Calculated properties

We ran DD-r2SCANH on orthorhombic H5NCl2 in Imm2, orthorhombic (at 2 GPa) and found that its theoretical direct band gap is 9.280 eV.
We ran BEEF-vdW on monoclinic KInSTe in Cc, monoclinic (in the unit cell of AgInSTe) and found that its theoretical direct band gap is 1.245 eV.
We ran HSE06 hybrid DFT on cubic TiPdPb in F-43m, cubic and found that its theoretical direct band gap is 1.495 eV.
When cubic BeO2 (beryllium peroxide) in Pa-3, cubic is calculated with HSE06 hybrid DFT, the theoretical direct band gap is 7.037 eV.